DFT results

unsaturated Ga bond with As_2O back-bonds near the interface of Al2O3 on cation-terminated In0.5Ga0.5As(001), 0.5 Å into the In0.5Ga0.5As from interface 1, the upper cation-terminated (001) face of In0.5Ga0.5As against Al2O3, total charge 0, reaction: Ga-H + H2O → Ga-OH + H2
functional: r2SCAN+rVV10
remark: one path at one site in one model; the products have a lower arrangement; not checked against measurements
reverse barrier: 1.18 eV
reaction energy: 0.00 eV

isolated W adatom on Al(111) under 3% biaxial tensile strain
functional: r2SCAN+rVV10
remark: functionals disagree on its spin
minimum adatom–Al distance in the ground-state adsorption geometry: 2.42 Å
zad − z_top(clean) at the lowest-energy site: 1.14 Å
Hirshfeld spin moment (absolute value) of the adsorbed atom at its global-minimum adsorption site: 1.02 μB

reconstructed β-Si3N4(0001) surface, free of adsorbates, one impact of a neutral 50 eV Ar atom, incident normally, aim point 0.1 Å from the uppermost atom, N, path passing top-level N at 0.10 Å and Si 0.6 Å below the top at 1.47 Å, slab at 0 K, depth is distance below the host's highest atom, negative above it
functional: r2SCAN molecular dynamics
remark: one trajectory, not a mean
projectile–nearest-atom separation at 39 fs: 2.09 Å
projectile–nearest-atom separation at 92.3 fs: 2.78 Å
projectile–nearest-atom separation at 137 fs: 2.70 Å
projectile–nearest-atom separation at 185.2 fs: 3.05 Å
projectile–nearest-atom separation at 216.2 fs: 3.80 Å

interstitial N near the interface of SiO2 on Si3N4, 1.1 Å into the amorphous SiO2 from interface 2, bonded to 1 N + 1 Si at charge +1, bonded to 3 Si at charge -3
functional: HSE06
remark: one site in one model; a metastable level; this method missed its lab check
vertical charge transition level above the VBM of amorphous Si3N4 (charge 0 → -1): 2.04 eV
reorganisation energy released in charge state -1 after vertical charge transition from 0: 1.52 eV
ΔQ between the relaxed geometries of charge states 0 and -1: 1.8 amu^½ Å

isolated V adatom on Hf(0001)
functional: PBEsol
minimum adatom–Hf distance in the ground-state adsorption geometry: 2.69 Å
zad − z_top(clean) at the lowest-energy site: 1.97 Å
Hirshfeld spin moment (absolute value) of the adsorbed atom at its global-minimum adsorption site: 2.83 μB
hcp−fcc hollow-site energy difference: 0.010 eV

gas-phase insertion Pt(MeCp)(CH3)3 + GeH2 → Pt(GeH2CH3)(MeCp)(CH3)2
functional: ωB97X-D3(BJ)
ΔrS(298 K, 1 bar): -169.2 J/(mol K)
ZPE contribution to the enthalpy of reaction: 15.2 kJ/mol

HI oxidative addition at Ir(Me-amd)(CO) forming IrH(Me-amd)I(CO) in the gas phase, Me-amd: N,N'-dimethylacetamidinate
functional: ωB97M-V//ωB97X-D3(BJ)
remark: this method missed its lab check on transition metals' reaction enthalpies
ΔH_rxn at 298 K: -247.7 kJ/mol
Gibbs free energy change for the reaction at 100 °C and 1 bar: -189.0 kJ/mol
Gibbs free energy change for the reaction at 200 °C and 1 bar: -172.9 kJ/mol
Gibbs free energy change for the reaction at 300 °C and 1 bar: -156.9 kJ/mol
Gibbs free energy change for the reaction at 400 °C and 1 bar: -141.0 kJ/mol

bixbyite In2O3 in Ia-3, #206, v_In–v_O, In sublattice position coordinated by 6 O atoms, mean separation 2.19 Å, total spin magnetization 1 μB (charge state +2), 0 μB (charge state +1)
functional: r2SCAN
remark: one charge is never the lowest (negative U); a lower electronic state was found; the host also self-traps holes; such barriers missed their lab check, and real ones can be far lower
classical thermal barrier for hole capture from the 1D configuration-coordinate model, starting charge state +1: 0.02 eV
Marcus barrier height for hole trapping at the defect with charge +1: 0.02 eV

BPSG with an atomic ratio B:P:Si = 3:2:14 (modeled as Si28B6P4O75), reaction B-O + CH3OH → B-OCH3 + H-O of one molecule with one B-O bond, one reaction site chosen for a low transition state: 1.38 Å bond, attacked B 3-fold coordinated by O, leaving O linked to 1 B and 1 Si at 127° from the bond
functional: r2SCAN on r2SCAN+rVV10 geometries
remark: not checked against measurements; the glass is a bond-switching model
reactant complex energy with respect to the isolated molecule and the empty glass: -0.32 eV

wurtzite AlN in P63mc, Ge on Al's site next to Li on Al's site, charge +1, spin 1, about C1 symmetry, nucleus: Al with 4 N at 1.86 to 1.90 Å, 4.61 Å from the atom with the most spin
functional: HSE06
remark: the ground state is unsure; the isotropic part lacks core polarization
isotropic component of the aluminum-27 hyperfine interaction: -14.0 MHz
²⁷Al anisotropic hyperfine constant b (A∥ = a + 2b): 0.61 MHz

a single Ag adatom at a B step (with a triangular microfacet) of Re(0001)
functional: transition-state theory on r2SCAN+rVV10
remark: this method missed its lab check on barriers; only a scale, as the barrier is under 3 kT
terrace diffusion hop rate per path at 100 °C: 7.7e+10 s⁻¹
terrace diffusion hop rate per path at 250 °C: 1.7e+11 s⁻¹
terrace diffusion hop rate per path at 400 °C: 2.7e+11 s⁻¹

HfO2 in Pca21, Si on Hf's site next to interstitial O, charge +1, spin 1/2, about C1 symmetry, nucleus: O with 1 Si at 1.89 Å and 2 Hf at 2.09 to 2.17 Å, 2.39 Å from the atom with the most spin
functional: r2SCAN on HSE06 geometries
remark: the electron may be partly the host's own
¹⁷O quadrupolar coupling constant CQ: -3.22 MHz
∫(ρ↑ − ρ↓) dV over the atom's Voronoi cell: 0.058 electrons

amorphous In-Ga oxide (In:Ga = 2:1), Ga atom (bonded to 4 O at 1.81 to 1.87 Å), defect-free, quenched sample 5
functional: HSE06 on r2SCAN geometries
remark: such values missed their lab check; a learned potential made the glass
⁷¹Ga quadrupolar coupling constant C_Q: -23.1 MHz

[Mg(C4H3O6)(H2O)4]⁻(aq), octahedral, singlet, ligand bound by 1 alcohol O and 1 alcohol OH, protonated at coordinated alcohol O; ligand, in any protonation state: L-tartrate
functional: ωB97M-V/SMD//B3LYP-D4 with no outer waters
q_IAO(Mg): 1.64 e
intrinsic atomic orbital charge on the L-tartrate ligand: -2.62 e
⟨q_IAO⟩ of the H₂O ligands: -0.01 e
intrinsic atomic orbital (IAO) charge of the most positive hydrogen: 0.432 e

N2O on O/Ru(0001) at an O precoverage of 9.8 atoms/nm², in-plane cell area 1.02 nm²
functional: RPBE//rev-vdW-DF2
remark: the same calculation in rev-vdW-DF2 missed its lab check on clean surfaces
E_ads (negative if bound): -0.07 eV

p(2×2)-O on Ir(111) at a quarter monolayer in fcc hollows, band of the skeletal bend at C bonded to three C and Ru (mixed with the skeletal bend at CH2 bonded to two C; the highest in wavenumber of 4 such; one mode per cell) at the reacting site after the step Ru(EtCp)2 → C14H17Ru* + H* (Ru(EtCp)2 dissociates at a C-H bond of an ethyl's CH3), in-plane cell area of 1.0 nm²
functional: r2SCAN+rVV10
remark: not checked against measurements; the product may have lower forms
infrared intensity I⊥ (per cell, field perpendicular to the surface plane): 0.0 km/mol